Task: estimate the HSE06 on r²SCAN+rVV10 geometries result for Zr-doped 2H-WS$_{2}$ (P63/mmc) with 4.17% of W sites substituted (7.7×10²⁰ cm⁻³) (bulk layered material, ordered neutral dopants, lattice constants fixed at pristine r2SCAN+rVV10 values, SOC neglected) (remark: not checked against measurements).
Answer: calculated forbidden energy gap of the dopant-free host 1.576 eV and calculated doped-supercell band gap (filled to empty bands, sampled k-points) 0.260 eV

Q: What does r²SCAN on r²SCAN+rVV10 geometries give for Re-doped 2H-WSe$_{2}$ (P63/mmc) with 3.12% of W sites substituted (5.0×10²⁰ cm⁻³) (bulk, supercell with neutral dopants, fixed undoped r2SCAN+rVV10 lattice, Wyckoff site symmetry mm2, spin-orbit coupling omitted) (remark: not checked against measurements)?
A: The calculated forbidden energy gap of the dopant-free host is 1.136 eV.

Task: estimate the LAK on r²SCAN geometries result for AlN (P63mc) at a doping level of 1.3×10²¹ cm⁻³ (2.78% substitution of N by Te) (neutral-dopant supercell, cell held at the pristine r2SCAN lattice, mirror-only site symmetry, spin-orbit coupling omitted) (remark: not checked against measurements).
Answer: calculated forbidden energy gap of the dopant-free host 5.365 eV and calculated doped-supercell band gap (filled to empty bands, sampled k-points) 1.368 eV

Task: estimate the HSE06 on r²SCAN geometries result for ZnO (P63mc) at a doping level of 1.2×10²¹ cm⁻³ (2.78% substitution of Zn by Tl) (periodic dopants in the neutral charge state, lattice vectors of the r2SCAN-relaxed undoped host, spin-orbit effects omitted) (remark: not checked against measurements).
Answer: calculated forbidden energy gap of the dopant-free host 2.514 eV

Task: estimate the HSE06 on r²SCAN geometries result for I-substituted SnO$_{2}$ (P42/mnm, O-site dopant fraction x = 3.12%, N_I = 1.7×10²¹ cm⁻³) (neutral-dopant supercell, cell held at the pristine r2SCAN lattice, mirror-only site symmetry, spin-orbit coupling omitted) (remark: not checked against measurements).
Answer: calculated forbidden energy gap of the dopant-free host 2.827 eV

Task: estimate the HSE06 on r²SCAN geometries result for monoclinic β-Ga$_{2}$O$_{3}$ (C2/m) with 4.17% of the Ga atoms replaced by Mn (1.6×10²¹ cm⁻³) (neutral impurity under periodic boundary conditions, site surrounded by 6 O, site-symmetry group m (C$_{s}$), cell held at the undoped r2SCAN lattice, without spin-orbit coupling) (remark: not checked against measurements).
Answer: calculated forbidden energy gap of the dopant-free host 4.149 eV

Q: What does TASK on r²SCAN geometries give for tellurium-doped P6₃mc InN with 1.39% substitution on the nitrogen sublattice (4.5×10²⁰ dopant atoms/cm³) (periodic dopants in the neutral charge state, lattice vectors of the r2SCAN-relaxed undoped host, spin-orbit effects omitted) (remark: not checked against measurements)?
A: The calculated forbidden energy gap of the dopant-free host is 0.585 eV.

Q: What does TASK on r²SCAN geometries give for rutile GeO$_{2}$ (P42/mnm) with a 6.25% W fraction on the Ge sublattice (2.2×10²¹ cm⁻³) (neutral dopant array, unrelaxed cell (undoped r2SCAN lattice), site symmetry mmm, SOC off) (remark: not checked against measurements)?
A: The calculated forbidden energy gap of the dopant-free host is 3.378 eV.